{"compound": "tetragonal Pb₂InLi", "space_group": "P4/mmm", "method": "r2SCAN", "magnetic moment [μB per atom]": 0.0}
{"compound": "orthorhombic PtNiMgCa₆", "space_group": "Immm", "method": "r2SCAN", "magnetic moment [μB per atom]": 0.0}